Calculated properties

According to r2SCAN, Heusler LuCu2In has a magnetic moment of 0.00 μB/atom.

At the r2SCAN+rVV10 level, NaTaO2 (space group P63/mmc) shows a magnetic moment of 0.00 μB/atom.

According to r2SCAN, Ca2PtGe3 (space group Pmm2) has a magnetic moment of 0.00 μB/atom.

According to r2SCAN+rVV10, Ti4Re2Hg (space group P4/nmm) has a magnetic moment of 0.29 μB/atom.

According to r2SCAN, PdAuSn2 (space group Pmma) has a magnetic moment of 0.00 μB/atom.

According to r2SCAN+U, cubic SrF2 (space group Fm-3m) has a magnetic moment of 0.00 μB/atom.

At the r2SCAN+rVV10 level, Ag2ZrCl6 (space group R-3) shows a magnetic moment of 0.00 μB/atom.

At the r2SCAN level, Hf8N9 (space group R-3m) shows a magnetic moment of 0.00 μB/atom.

At the r2SCAN level, FeSi2 (space group Cmcm) shows a magnetic moment of 0.00 μB/atom.

According to r2SCAN+rVV10, LiPO3 (space group Ama2) has a magnetic moment of 0.00 μB/atom.

At the r2SCAN level, C15 LaRu2 (remark: the magnetic order is undecided) shows a magnetic moment of 0.10 μB/atom.

According to PBE, NbSeS (space group P-3m1) has a magnetic moment of 0.04 μB/atom.

At the r2SCAN+rVV10 level, YPdTe (space group F-43m) shows a magnetic moment of 0.00 μB/atom.

According to r2SCAN, SnP2O7 (space group P63/m) has a magnetic moment of 0.00 μB/atom.

According to r2SCAN+D4, ZrTe2 (space group P63mc) has a magnetic moment of 0.00 μB/atom.

At the r2SCAN level, Ru2Rh5Sn (space group P4/mmm) shows a magnetic moment of 0.00 μB/atom.

According to r2SCAN, Ra2CeO4 (space group Pbam) has a magnetic moment of 0.00 μB/atom.

At the r2SCAN level, TbNi2B2C (space group I4/mmm) (remark: 4f moments left out) shows a magnetic moment of 0.00 μB/atom.

At the r2SCAN level, CsLaRh4Ge4 (space group P4/nmm) shows a magnetic moment of 0.00 μB/atom.

According to r2SCAN+rVV10, PdTl (space group Pm-3m) has a magnetic moment of 0.00 μB/atom.

According to r2SCAN+rVV10, CaBe2P2 (space group P-3m1) has a magnetic moment of 0.00 μB/atom.

At the r2SCAN+rVV10 level, KSiHS (space group Pnma) shows a magnetic moment of 0.00 μB/atom.

According to r2SCAN+rVV10, Ba4Ge4H (space group Pmmn) has a magnetic moment of 0.00 μB/atom.

According to r2SCAN, NiPt2Zn (space group P4/mmm) has a magnetic moment of 0.30 μB/atom.

At the r2SCAN+rVV10 level, Cd4SiTe6 (space group Cc) shows a magnetic moment of 0.00 μB/atom.

At the r2SCAN+rVV10 level, CsCl-type ZrRh shows a magnetic moment of 0.00 μB/atom.

According to r2SCAN, Hg2Ti5N4 (space group P-3m1) has a magnetic moment of 0.00 μB/atom.

At the BEEF-vdW level, Na3LiSc2O4F2 (space group P3m1) shows a magnetic moment of 0.00 μB/atom.

According to r2SCAN+rVV10, KAg2AcCl6 (space group P-1) has a magnetic moment of 0.00 μB/atom.

At the r2SCAN+rVV10 level, PbPo(BO3)2 (space group R-3) shows a magnetic moment of 0.00 μB/atom.

According to r2SCAN, NdPO4 (space group C222) (remark: 4f moments left out) has a magnetic moment of 0.00 μB/atom.

According to PBE, Th3GeS2 (space group I4/mmm) has a magnetic moment of 0.00 μB/atom.